At the r²SCAN level, FLa3N4Ti (space group I4/mcm, No. 140) shows a magnetic moment per atom of 0.0 Bohr magnetons per atom. At the PBE0 level, LiO6ScTi2 (space group R-3, No. 148) shows a magnetic moment per atom of 0.0 Bohr magnetons per atom. According to r²SCAN, K4ORb2 (space group I4/mmm, No. 139) has a magnetic moment per atom of 0.0 Bohr magnetons per atom. According to r²SCAN, GeSi4Sn (space group P2/m, No. 10) has a magnetic moment per atom of 0.0 Bohr magnetons per atom.